Calculated properties

the reaction HCOOH* → HCOO* + H* on Ru(0001) precovered with 1.9 chd per nm², 1.59 nm² cell, chd: 1,3-cyclohexadiene by RPBE//rev-vdW-DF2 (remark: any barrier to entering the layer is left out) => E_a,app (from the gas-phase reactant) 0.33 eV
the reaction H2O2* → OOH* + H* on Mo(110) precovered with 1.1 PhMe per nm², 1.75 nm² cell by rev-vdW-DF2 (remark: this method missed its lab check on clean surfaces' barriers; only an estimate, as no saddle converged; a reactant or product has no intact minimum) => E_a,app (from the gas-phase reactant) -0.80 eV
reaction Ir(hfac)(CO)2* → Ir(CO)2* + hfac* on Ir(111) precovered with 11.2 Al per nm², 1.61 nm² cell, hfac: hexafluoroacetylacetonate by r2SCAN+rVV10//rev-vdW-DF2 (remark: the same calculation in rev-vdW-DF2 missed its lab check on clean surfaces' barriers; the surface itself rearranges; the search may have missed a lower arrangement of the layer; the saddle is mainly another motion than the bond's breaking; further bonds break past the saddle) => E_a,app (from the gas-phase reactant) -6.30 eV